First-principles data

Task: estimate the r2SCAN result for orthorhombic MnW3Fe2B4 [Amm2] (remark: doubtful: it includes the strain energy of another functional's geometry).
Answer: excess enthalpy over a mechanical mixture of P4/mbm Mn2FeB2 and P4/mbm W2FeB2 -2.794 meV per atom